Simulation summary

compound & system & functional & remark & result \\
\hline
InP/In$_{0.6875}$Al$_{0.3125}$As$_{0.5625}$P$_{0.4375}$ heterojunction grown on InP(110) & - & HSE06 with spin–orbit coupling & - & CBO (In$_{0.6875}$Al$_{0.3125}$As$_{0.5625}$P$_{0.4375}$ − InP) 0.143 eV; VBO (InP − In$_{0.6875}$Al$_{0.3125}$As$_{0.5625}$P$_{0.4375}$) -0.145 eV; calculated E$_g$(InP) 1.384 eV; calculated E$_g$(In$_{0.6875}$Al$_{0.3125}$As$_{0.5625}$P$_{0.4375}$) 1.382 eV \\
B-doped NiSi(010)/Si(001) interface (B on Si site) & 1.69×10¹⁴/cm² & HSE06 hybrid DFT & an idealized interface; the same calculation in r2SCAN failed its lab check & energy of segregation from the silicon interior to the interface -1.28 eV; bulk-to-interface segregation energy ΔE$_{seg}$ (NiSi bulk reference) -1.48 eV; site energy inside NiSi with respect to that inside Si 0.20 eV; change in n-type Schottky barrier height (doped − undoped) 0.12 eV \\
cubic CdS (110)/InAs (110) heterojunction, coincidence cell 2 & - & r²SCAN+rVV10 with dielectric-dependent hybrid r²SCAN band edges & this method missed its lab check & VBO (CdS − InAs) -1.69 eV; CBO (CdS − InAs) 0.62 eV \\
interfacial Co_Ti in the C49-TiSi$_2$(010)/Si(001) contact & 1.69×10¹⁴/cm² & HSE06 hybrid DFT & another sort of site lies lower; the contact is strongly strained; a lone dopant may differ; an idealized interface; the same calculation in r2SCAN failed its lab check & energy of an interstitial at the interface relative to the main interface site 0.05 eV; substitutional impurity energy on the Ti site in the second atomic layer of C49-TiSi$_2$, relative to the main interface site 0.00 eV; substitutional impurity energy on the Ti site in bulk C49-TiSi$_2$, relative to the main interface site 1.68 eV \\
SrTiO$_3$ (100) covered by InTe (100) & - & r²SCAN+rVV10 & this method failed a lab check: work of separation & work of interfacial separation 0.55 J/m² \\
PbI2 on PtSSe & - & r²SCAN+rVV10 with HSE06 band edges & this method failed a lab check: barrier for holes & VBO (PtSSe − PbI$_2$) 0.786 eV \\
Ni$_3$Sn$_4$ (001) covered by PdCoO$_2$ (01-12) & - & r²SCAN+rVV10 & - & work of interfacial separation 1.81 J/m²; d$_{min}$ (film–substrate) 1.88 Å; junction contact potential 0.73 eV \\
P42/mnm MgF2(110) on Pm-3m SrTiO3(100) & - & r²SCAN+rVV10 & - & work of interfacial separation 0.83 J/m²; d$_{min}$ (film–substrate) 1.99 Å; potential step due to the interface dipole 0.77 eV \\